Computed values

Task: estimate the LAK with a full core hole on r2SCAN geometries result for an O atom (neighbours Ga at 1.88 Å (which has 4 O), Ga at 1.90 Å (4 O), In at 2.24 Å (5 O), Zn at 2.45 Å (5 O)) in amorphous InGaZnO4 (cooled at 3 K/ps) (defect-free, quenched sample 1, 1 eV broadening, energy scale calibrated to ZnO's measured peak) (remark: not checked against measurements; a learned potential made the glass).
Answer: O K-edge absorption intensity at the top of peak 1 of 2 (as a cross section) 1.09 Mb and σ_abs at O K-edge peak 2 of 2 0.44 Mb